substitutional H on one Si site 5.6 Å below the Si-terminated ZrSi2(021) surface, axes c < a < b, H sits at the side of the vacancy, whose formation is included
functional: BEEF-vdW on rescaled rev-vdW-DF2 geometries
remark: the same calculation in rev-vdW-DF2 missed its lab check on pure metals
E_sub(H_Si), references ½ H2 gas and solid Si: 1.71 eV

GaN (gallium nitride) (P63mc), ordered Mg-for-Ga substitution (1 per 8 Ga sites), B4 parent lattice, cell formula Ga7MgN8, cell symmetry P3m1, total charge 0
functional: r²SCAN
remark: good to about 1 Å³
solute-induced change in volume ΔV per atom of magnesium, referenced to the pure matrix: 2.8 Å³